Calculated properties

clean Si(001)-(2×1) surface, reaction AsH3(g) → AsH2* + H* (dissociative adsorption; AsH2 goes to the Si atom and H to the Ge atom) at neighbouring atoms of two dimers in one row (bare Si and bare Ge), 2.36 nm² slab cell | r2SCAN+rVV10 | ZPE(TS) − ZPE(adsorbed state) -0.10 eV | change in the transition-state energy on including ZPE, versus separated reactants -0.02 eV | change in zero-point energy on adsorption, before reaction 0.08 eV
anatase-type TiO2 with Sn occupying 1 of the Ti sites in 16 formula units, fully relaxed, space group P-4m2 | PBEsol (remark: not checked against measurements) | lowest optical phonon frequency ω(Γ) for the 48-atom cell with no LO-TO correction 65 cm-1 | highest optic-mode wavenumber at the Brillouin-zone centre (cell of 48 atoms, LO–TO splitting omitted) 811 cm-1
Lu3TlC [Pm-3m], r2SCAN structure | LAK + Boltzmann transport with a constant mean free path (remark: not checked against measurements; its Fermi surface is small, so slight doping could change this greatly) | transverse orbital magnetoresistance Δρ/ρ at Bλ = 100 T nm (averaged over three axes) 7.8 % | transverse orbital magnetoresistance Δρ/ρ at Bλ = 1000 T nm (averaged over three axes) 210 % | orbital Δρ/ρ (B ∥ I, three-axis average, Bℓ = 100 T nm) 2.2 % | orbital Δρ/ρ (B ∥ I, three-axis average, Bℓ = 1000 T nm) 18 %
α-Al2O3, vacancy on the Al sublattice, charge -1, spin 1, about C1 symmetry, nucleus: O with 3 Al at 1.77 to 1.84 Å, 3.12 Å from the atom with the most spin | PBEsol on HSE06 geometries | a_iso(¹⁷O) -7.16 MHz | uniaxial hyperfine constant b of the oxygen-17 nucleus (A∥ = a + 2b) -11.1 MHz | integrated spin magnetization in the atom's Voronoi volume 0.145 electrons
aqueous cleavage of the Si-Cl bond of Si(OSiH3)3-Cl (a cluster model of SiO2 with leftover Cl) by HF, 1 M etchant, +3 explicit H2O, direct reaction, no adduct formed | ωB97M-V/SMD//B3LYP-D4 (remark: this method missed its lab check) | Gibbs free energy barrier at 25 °C (largest rise from the reactants or any preceding minimum) 50.9 kJ mol⁻¹ | log10 of the pseudo-first-order Eyring rate constant per bond in s⁻¹ at 25 °C and 1 mol/L etchant 3.9 | log10 of the bimolecular Eyring rate constant per bond (L mol⁻¹ s⁻¹, 25 °C, dilute limit) 3.9
anatase TiO2 co-doped with 1 La on Ti and 1 Cl on O sites per 8 formula units, minimum-energy configuration among those tried, stress σ = 0, SG Cm, ideal anatase axes a ≤ b | LDA (remark: not checked against measurements; the anatase cell is partly reconstructed; its symmetry isn't settled) | a 3.720 Å | lattice constant b 4.092 Å | c lattice parameter 9.883 Å | unit-cell volume per formula unit (V/Z) 37.51 Å³ | largest absolute difference between a cell angle and 90° 4.2 °
the gas-phase reaction HfCp2Br2 → HfCp2Br + Br | PBE0-D3(BJ) | initial-state Hf-Br bond length for the ligand that is lost 2.563 Å | Σ(Wiberg-Mayer bond orders) to the leaving ligand 0.90 | relaxed force constant (1/compliance constant) of the scissile bond 147 N/m | Bader charge of the leaving ligand in the reactant -0.64 e | bond snapping energy (electronic, unrelaxed fragments) 440 kJ mol⁻¹
α-cristobalite SiO2(101) with 4.9 single silanols per nm², band of the antisymmetric Si-Cl stretch of Cl bonded to Si (mixed with the skeletal bend at Si bonded to three Cl and O; 2 modes per cell) at the reacting site after the step Hf-O-H* + SiCl4 → Hf-O-SiCl3* + HCl (earlier: HfCl4 binds at O-H and loses Cl as HCl, then H2O replaces the grafted group's Cl with OH, releasing HCl (three times)), 1.6 nm² cell | r2SCAN+rVV10 (remark: such values missed their lab check in r2SCAN+rVV10; the product may have lower forms) | harmonic vibrational frequency of the band's lowest mode 595 cm-1 | harmonic vibrational frequency of the band's highest mode 611 cm-1 | ω_harm for an E-field along the surface normal 609 cm-1 | harmonic IR band position for light polarized parallel to the surface 596 cm-1
H/GaN(000-1), reaction In(CH3)3(g) + H* → In(CH3)2* + CH4(g) (exchange with a surface group; the molecule's C atom bonds to the surface group's H atom, and the rest of the molecule stays on the surface) at a surface N atom, three out of four top-layer atoms carry H, 1.05 nm² simulation cell | transition-state theory on HSE06-D3(BJ)//r2SCAN+rVV10 (remark: not checked against measurements) | log10 r (r in s⁻¹ per free site), from the gas phase at 1 Torr and 700 °C 3.1 | log10 r (r in s⁻¹ per free site), from the gas phase at 1 Torr and 900 °C 2.7 | log10 r (r in s⁻¹ per free site), from the gas phase at 1 Torr and 1100 °C 2.4 | base-10 logarithm of the rate constant (s⁻¹) at 700 °C, with the adsorbed state as the initial state 7.0 | base-10 logarithm of the rate constant (s⁻¹) at 900 °C, with the adsorbed state as the initial state 8.2 | base-10 logarithm of the rate constant (s⁻¹) at 1100 °C, with the adsorbed state as the initial state 9.1
zinc-blende GaAs [F-43m], N–vacancy defect pair (N_As–V_Ga), charge -1, spin 1, about Cs symmetry, nucleus: Ga with 4 As at 2.44 to 2.47 Å, 2.44 Å from the atom with the most spin, mean of 2 alike | HSE06 (remark: the isotropic part lacks core polarization) | ⁶⁹Ga principal hyperfine coupling constant (smallest in magnitude) -20.6 MHz | ⁶⁹Ga principal hyperfine coupling constant (second largest in magnitude) -25.4 MHz | gallium-69 hyperfine parameter along the principal axis of strongest coupling -26.9 MHz
an interstitial O2 molecule in amorphous Ga-Zn oxide (Ga:Zn = 5:1), at a site beside a void where it rests at charge 0 as a triplet O2 molecule, with O bonded to no metal, and O bonded to no metal, Fermi level at the conduction band minimum, against O2 gas | HISS (remark: a learned potential made the glass; not checked against measurements, and a related check on crystals missed; without dispersion; one site in one model) | formation energy of the defect in the 0 charge state 0.83 eV | formation energy of the defect in the -1 charge state -0.87 eV | formation energy of the defect in the -2 charge state -2.12 eV
O-covered Mo(110) (0.50 ML, threefold sites, 2×1), Cl atom (bonded to Mo; one of 2 alike) of intact adsorbed MoO2Cl2, surface concentration Γ = 0.89 nm⁻² | PBEsol ΔSCF on r2SCAN+rVV10 geometries (remark: its lab check passed, but had no case like this; partly dissociated, with a bond stretched by over 18%) | binding energy of the Cl 2p3/2 photoemission line (zero at the Fermi level, calibrated using one measured line) 198.04 eV
bond cleavage in adsorbed SiIN(C(CH3)(NCH(CH3)2))(CH(CH3)2) yielding the adsorbates iPr-amd and SiI on silicon-terminated CoSi2(111), iPr-amd: N,N'-diisopropylacetamidinate | harmonic transition-state theory on rev-vdW-DF2 (remark: this method missed its lab check on barriers) | decadic logarithm of the forward rate coefficient in s⁻¹ at 200 °C -0.2 | decadic logarithm of the forward rate coefficient in s⁻¹ at 300 °C 2.0 | decadic logarithm of the forward rate coefficient in s⁻¹ at 400 °C 3.6 | log10 of the reverse rate constant in s⁻¹ at 300 °C, per site at unit coverages 2.7
gaseous CdH, name: cadmium monohydride | ωB97X-D3(BJ) | ZPE 0.091 eV | ω_harm 1467 cm-1
amorphous-state AlOF, reaction Al* + CO(g) → Al(CO)* at a top Al atom (originally bonded to 4 F and 2 O), restructured surface, 1.39 nm² supercell | RPBE//r2SCAN+rVV10 (remark: not checked against measurements; a state may be metastable; one site of one small amorphous model) | ΔE_rxn for the ligand-uptake step 0.51 eV
dissociation of adsorbed CH2OH into adsorbed HCHO and H on Ni(111) | RPBE//rev-vdW-DF2 (remark: not checked against measurements) | reaction energy E_rxn, non-interacting separate adsorbates -0.33 eV
rutile TiO2 with 2 Ti replaced by Sc and 1 oxygen vacancy in a supercell of 8 formula units, lowest-energy configuration found, (001) film under 0% biaxial strain, space group Imm2, ideal rutile axes with a ≤ b | r2SCAN+rVV10 (remark: this method missed its lab check; r2SCAN+rVV10 missed a lab check of how strain shifts anatase's soft mode; undoped rutile TiO2 comes out much too soft) | wavenumber of the soft transverse optical phonon polarised along a 223 cm-1 | wavenumber of the soft transverse optical phonon polarised along b 223 cm-1 | c-axis soft-mode frequency 268 cm-1 | fraction of the a-axis ionic permittivity due to the soft mode 0.51 | soft-mode fraction of the ionic dielectric constant along b 0.51 | Δε_soft/ε_ion along c 0.41
fluorine incorporated in place of oxygen in an amorphous oxide of In, Ga and Zn in the atomic ratio 2:1:3, O site originally coordinated by Ga (1.89 Å) and two In (2.09, 2.19 Å), EF at the CBM, referenced to ½F2 and ½O2 | r2SCAN (remark: a learned potential made the glass; not checked against measurements; one site in one model; may include the glass's own relaxation; includes a lasting rearrangement of the glass) | formation energy of the defect in the +1 charge state -1.91 eV
decomposition CH3O* → HCHO* + H* over Al-terminated γ-TiAl(110) | harmonic transition-state theory on optB88-vdW//rev-vdW-DF2 (remark: the same calculation in rev-vdW-DF2 missed its lab check on barriers) | decadic logarithm of the forward rate coefficient in s⁻¹ at 200 °C -2.2 | decadic logarithm of the forward rate coefficient in s⁻¹ at 300 °C 0.3 | decadic logarithm of the forward rate coefficient in s⁻¹ at 400 °C 2.0 | log10 of the reverse rate constant in s⁻¹ at 300 °C, per site at unit coverages -1.1
beta-Si3N4, O in an interstitial position, net spin moment: 1 μB for charge +1, 0 μB for charge 0, metastable defect configuration for charge 0 | HSE06 (remark: such values missed their lab check) | free-to-bound emission linewidth at 0 K (electron capture in charge state +1) 0.70 eV
Ruddlesden-Popper Sr4Ti3O10 with 1 Sn for Ti in 2 formula units, stress-free, space group C2/m, the ideal Ruddlesden-Popper cell's axes a ≤ b | PBEsol (remark: not checked against measurements) | a 3.901 Å | lattice constant b 3.901 Å | c lattice parameter 28.268 Å | unit-cell volume per formula unit (V/Z) 215.13 Å³ | average inter-octahedral bond angle at the shared anions 173.2 °
gas-phase dissociation Sn(allyl)Cl3 → Sn(allyl)Cl2 + Cl | B2GP-PLYP-D3(BJ)//ωB97X-D3(BJ) (remark: not checked against measurements) | 0 K bond dissociation energy 3.54 eV
2H-MoS2 [P63/mmc], N on S's site next to a vacancy of S, 2H polytype, at the measured lattice, charge +1, C3v symmetry, local vibrational mode: the 2nd highest of 2 | RPBE (remark: the structure may be metastable in r2SCAN; may lie within the host's longitudinal optical band) | harmonic wavenumber ν̃ 494 cm-1
β-Ga2O3(010), hydroxylated, terminal OH 5.8 nm⁻², bridging OH 5.8 nm⁻², reaction O-H* + SnMe4 → O-SnMe3* + CH4 (first ligand exchange), 1.37 nm² slab cell | r2SCAN+rVV10 | net Bader charge of the reacting H atom at the saddle point 0.52 e | net Bader charge of the reacting Sn atom at the saddle point 1.79 e | net Bader charge of the reacting C atom at the saddle point -0.44 e
hexagonal La2O3 [P-3m1], interstitial P, in the lowest form on its migration path | PBEsol (remark: not checked against measurements) | min eig(Pij), elastic dipole tensor, q = -1, EF − E_VBM = 0 (positive for expansion) 18.4 eV | P2 (principal elastic dipole components ordered P1 ≤ P2 ≤ P3, positive = expansive), q = -1, EF = E_VBM 24.2 eV | maximum eigenvalue of the elastic dipole tensor Pij for q = -1 and EF = E_VBM (positive = expansive) 24.2 eV
clean Cu2O(111) surface, ordered monolayer of the sulfonic acid C12H26O3S (R-SO3H → RSO3* + H*, R = dodecyl, H* on a surface anion) | optB88-vdW on rev-vdW-DF2 geometries (remark: this kind of calculation missed its lab check; a non-stoichiometric surface may be more stable; at one density or more, not every molecule is bonded to the surface; at one density or more, protons moved, so the layer isn't quite the equation's product; at one density or more, includes a rearrangement of the surface) | more stable of the coverages 3.23 and 4.84 by energy per molecule 3.23 molecules/nm²
fully passivated Si(100)-2×1 with one OH on each dimer atom along one side of the row and one H on each along the other, band of the bend of OH bonded to Si (2 modes per cell) at the reacting site before the step O-H* + MoO2Cl2 → O-MoO2Cl* + HCl, lateral cell size 1.2 nm² | rev-vdW-DF2 (remark: not checked against measurements) | infrared intensity per cell for polarization perpendicular to the surface 64 km/mol
SiGe (F-43m) with B replacing 1.56% of the Ge atoms (3.7×10²⁰ cm⁻³), ordered alloy, periodic dopants in charge state q = 0, undoped lattice parameters from r2SCAN, w/o SOC | TASK on r2SCAN geometries (remark: not checked against measurements) | Ω_cell × rms hole–dopant matrix element Mkk′ for k and k′ 0.49 Å⁻¹ apart at 0.26 eV from the band edge 14 eV Å³
the reaction CH3Cl* → CH3* + Cl* on Ni/Si-terminated NiSi(111) | r2SCAN+rVV10//rev-vdW-DF2 (remark: the same calculation in rev-vdW-DF2 missed its lab check) | forward activation barrier from the adsorbed reactant 0.36 eV | apparent activation barrier, referenced to the gas-phase reactant -0.09 eV
gas-phase dissociative electron attachment e⁻ + Cu(hfac)(vtms) → Cu(vtms) + hfac⁻, hfac: hexafluoroacetylacetonato, vtms: vinyltrimethylsilane | PBE0-D3(BJ)//ωB97X-D3(BJ) (remark: not checked against measurements) | thermochemical threshold at 0 K 1.12 eV
isolated neutral B–Se atom pair, lowest electronic state found, relative to the separated-atom limit | scalar-relativistic ωB97M-V (remark: not checked against measurements) | interaction potential at an internuclear distance of 1.4 Å -1.301 eV | interaction potential at an internuclear distance of 1.5 Å -3.338 eV
In-substituted wurtzite Ga0.75Sc0.25N (12.5% cation-site substitution), zero pressure, one Ga30Sc12In6N48 SQS | HSE06 (remark: the same calculation in r2SCAN+rVV10 missed its lab check) | in-plane optical dielectric constant (perpendicular to c) 5.43 | ε∞ parallel to c 5.58